First-principles data

| formula | space group | system | theory | result |
|---|---|---|---|---|
| Ba2ZrTiO6 | P4/mmm | strained +2.25% in shear between [001] and [100] | MACE-MPA-0 (machine-learned potential) | energy relative to the unstrained cell 2.042 meV/atom; shear stress 2.045 GPa |
| Pb2LaNbO6 | C2/m | under biaxial strain of +0.5% in the (010) plane | MACE-MPA-0 (machine-learned potential) | energy relative to the unstrained cell 0.400 meV/atom; mean in-plane stress, positive in tension 0.804 GPa |
| MgZnO2 | P3m1 | under biaxial strain of +0.5% in the (0001) plane | rigid-ion Morse (force field) | energy relative to the unstrained cell 0.283 meV/atom; mean in-plane stress, positive in tension 0.733 GPa |
| Y6InAlN8 | C2/m | [100] axis strained uniaxially by +1.5% | r²SCAN | energy relative to the unstrained cell 2.985 meV/atom; uniaxial stress, positive in tension 4.707 GPa |